fluorinated (-111) facet of m-HfO2 (θ_F = 18.3 nm⁻²), C atom (bonded to 2 H, N and C; C-N 1.48 Å, C-C 1.52 Å) of intact adsorbed Hf(NEtMe)4, coverage 0.76 per nm² | r2SCAN ΔSCF on r2SCAN+rVV10 geometries (remark: not checked against measurements; the surface is metastable, as it has a lower form; a bond of the surface opens) | core-level C 1s binding-energy shift (relative to C bonded to 2 H, N and C in gaseous Hf(NEtMe)4) 1.60 eV | initial-state part of the C 1s shift (relative to C bonded to 2 H, N and C in gaseous Hf(NEtMe)4) 2.40 eV | final-state (screening) part of the C 1s shift (relative to C bonded to 2 H, N and C in gaseous Hf(NEtMe)4) -0.80 eV
beta-Si3N4, silicon–titanium defect pair (Si(N)–Ti(Si)), charge +2, spin 3/2, on the N site with 3 Si at a mean 1.74 Å, about Cs symmetry, nucleus: Ti with 5 N at 2.34 to 2.75 Å and 3 Si at 2.56 to 2.66 Å, part of the defect and with the most spin | r2SCAN on HSE06 geometries (remark: the ground state is unsure) | net spin on the atom (in its Voronoi cell) 2.133 electrons
corundum (Al2O3), hafnium–zirconium defect pair (Hf(Al)–Zr(Al)), charge +1, spin 1/2, about C3 symmetry, nucleus: Al with 6 O at 1.83 to 2.01 Å, 3.49 Å from the atom with the most spin, mean of 3 alike | PBEsol on HSE06 geometries | quadrupole coupling eQVzz/h of ²⁷Al -3.81 MHz | net spin on the atom (in its Voronoi cell) 0.001 electrons
ZnO (P63mc), Hg_Zn at an (a+c)-type threading mixed dislocation, Burgers vector 1/3⟨11-23⟩, line along [0001], glide plane (1-100), lowest core structure found, one defect per 10.4 Å of line | HSE06 on r2SCAN geometries (remark: not checked against measurements) | most stable charge state (at the core, Fermi level at mid-gap) 0.00 e | most stable charge state (in the bulk, Fermi level at mid-gap) 0.00 e